Simulation summary

| Compound | Case | Functional | Remark | Result |
|---|---|---|---|---|
| AlBrI2 on Al-terminated gamma-TiAl(110) | - | rev-vdW-DF2 | some starts fell apart, so it may be short-lived | nearest surface Ti distance from adsorbate Al 2.67 Å; minimum Al-Al bond length between adsorbate and surface 2.80 Å; nearest surface Al distance from adsorbate Br 2.54 Å; nearest surface Al distance from adsorbate I 2.90 Å; Al-Br bond length of the adsorbed species 2.58 Å; length of the longest Al-I bond within the adsorbed species 2.73 Å |
| surface-bound Al(CH3)2I on aluminum-terminated Al3Ti(110) | - | rev-vdW-DF2 | an adsorbate has partly split; some starts fell apart, so it may be short-lived | nearest surface Ti distance from adsorbate Al 2.92 Å; minimum Al-Al bond length between adsorbate and surface 2.97 Å; nearest surface Al distance from adsorbate I 2.91 Å; Al-C bond length of the adsorbed species 2.00 Å; Al-I bond length of the adsorbed species 3.11 Å |
| AlEt3 adsorbed on bare C54-TiSi2(001) | adsorbed as the whole molecule, 0.64 per square nanometre | r²SCAN+rVV10 | the thin slab distorts; the surface is metastable, as it has a lower form | minimum Al-Ti distance between adsorbate Al and surface Ti 2.97 Å; minimum C-Ti distance between adsorbate C and surface Ti 2.46 Å; minimum Al-Si distance between adsorbate Al and surface Si 2.54 Å; minimum H-Ti distance between adsorbate H and surface Ti 2.06 Å; maximum adsorption-induced Al–C bond length change 0.116 Å; maximum adsorption-induced C–H bond length change 0.017 Å |
| AlEt3 adsorbed on bare Ti(0001) | adsorbed as the whole molecule, 0.84 per square nanometre | r²SCAN+rVV10 | the slab's magnetism is unchecked; the slab's magnetism is probably much exaggerated; at best metastable, as a reacted form is lower in r2SCAN+rVV10 | minimum Al-Ti distance between adsorbate Al and surface Ti 2.68 Å; minimum C-Ti distance between adsorbate C and surface Ti 2.34 Å; minimum H-Ti distance between adsorbate H and surface Ti 1.96 Å; maximum adsorption-induced Al–C bond length change 0.223 Å; maximum adsorption-induced C–H bond length change 0.099 Å; largest change in d(C–C) from the free to the adsorbed molecule 0.013 Å |